Calculated properties

We ran AM05 on YScAlN3 in Pmmm (remark: doubtful: it includes the strain energy of another functional's geometry) and found that its E_mix (ref. YSc2N3 and YAl2N3, both Pmmm) is 17.89 meV/atom.
We ran LDA on Y2ScAl3N6 in Pmmm, #47 (remark: doubtful: it includes the strain energy of another functional's geometry) and found that its E_mix (ref. YSc2N3 and YAl2N3, both Pmmm) is 107.8 meV/atom.